Computed values

- rhombohedral Sc4AuAg2Al (space group No. 166): DFT-HSE06 bulk modulus 91 GPa
- cubic Cs2RbAsF6 (space group No. 225): DFT-r2SCAN bulk modulus 36 GPa